Calculated properties

formula	symmetry	system	method	remark	ionization energy [eV]
H1 Li11 N4	P63mc	(10-10) surface	DFT-r2SCAN	-	2.34
C1 Ca1 O3	R3m	(11-20) surface	DFT-r2SCAN	-	6.43
H1 O3 Sb1	P-1	(001) surface	r²SCAN+D4	-	8.13
As1 Ge1 Ni2 O7 Tl1	R-3	(0001) surface	r²SCAN+U+rVV10	-	5.84
Ac1 Al1 Co1 La1 O6	P4/nmm	(111) surface, spin-unpolarized	DFT-r2SCAN	-	4.04
Li1 O4 Sc1 Si1	Pnma	(010) surface	DFT-r2SCAN	-	6.75
Na3Ba2Th3F18	Im-3m	(211) surface	DFT-r2SCAN	-	3.06
O3 Sb1 Tl1	P6322	(0001) surface	r²SCAN+rVV10	-	5.54
Hf2N2Po	P21/m	(100) surface	DFT-r2SCAN	-	5.23
O4 Si1 Ti1	Cmcm	(112) surface	DFT-r2SCAN	-	7.36
Ca2 Hf7 O16	R-3	(2-1-13) surface	DFT-r2SCAN	-	6.73
Gd3 O6 Sc1	Cmc21	(110) surface	DFT-r2SCAN	-	5.33
Ba3Ho2O5Cl2	I4/mmm	(001) surface	DFT-r2SCAN	4f levels left out	5.78
N4 O4 Si5	Pca21	(110) surface	DFT-r2SCAN	-	6.53
BaPbSe2	Fd-3m	(100) surface	DFT-r2SCAN	-	4.44
Ba1 Mg2 N2	P-3m1	(01-11) surface	r²SCAN+rVV10	-	2.62